Sc5PAs4 (Immm)
functional: PET-MAD-S 1.6 (machine-learned potential)
lowest optical phonon at the zone centre (negative if imaginary): 96.29 cm⁻¹

C8H18N2O4 (C2/m), at 6 gigapascals
functional: r²SCAN+D3(BJ)
lowest optical phonon at the zone centre (negative if imaginary): -98.50 cm⁻¹

InCuAl2O4 (P-6m2), -2.25% uniaxial strain along [11-20], other dimensions held
functional: PET-MAD-S 1.6 (machine-learned potential)
lowest optical phonon at the zone centre (negative if imaginary): 63.63 cm⁻¹

Cr4Mn3Ru (Pmmm)
functional: MACE-MPA-0 (machine-learned potential)
lowest optical phonon at the zone centre (negative if imaginary): 67.35 cm⁻¹

RbKNaP (P63mc)
functional: SOGGA
lowest optical phonon at the zone centre (negative if imaginary): 53.61 cm⁻¹

MnSiAl2 (I4/mmm)
functional: DFT-LDA
remark: doubtful
lowest optical phonon at the zone centre (negative if imaginary): 197.1 cm⁻¹

CdZn5S5Se (P3m1)
functional: PET-OMAD-S (machine-learned potential)
lowest optical phonon at the zone centre (negative if imaginary): 34.23 cm⁻¹

WMoCo2 (P4/mmm)
functional: DFT (PBEsol)
lowest optical phonon at the zone centre (negative if imaginary): 126.4 cm⁻¹